Simulation summary

Compound; Space group; Method; Cell volume per atom [Å³ per atom]
Mo-Pt compound MoPt3; R-3m; HSE06 hybrid DFT; 15.1
lithium lutetium scandium telluride (Li3LuSc2Te6); P-31m; r2SCAN meta-GGA; 26.6